* Zr2TaTiSi8 [C222]: LDA (remark: doubtful: it includes the strain energy of another functional's geometry) energy of mixing from ZrTiSi4 and ZrTaSi4 in the F222 structure -5.897 meV/atom